DFT results

gallium vanadate in No. 12
functional: DFT (LDA)
remark: doubtful: it includes the strain energy of another functional's geometry
formation energy from the elements: -2.46 eV atom⁻¹

TaNbWRu in No. 99
functional: DFT-r2SCAN
formation energy from the elements: -0.27 eV atom⁻¹

La2Al2TeSe3 in Pm
functional: DFT-HSE06
formation energy from the elements: -1.49 eV atom⁻¹

Ga4AsSb3 in Pmm2
functional: DFT-r2SCAN
formation energy from the elements: -0.27 eV atom⁻¹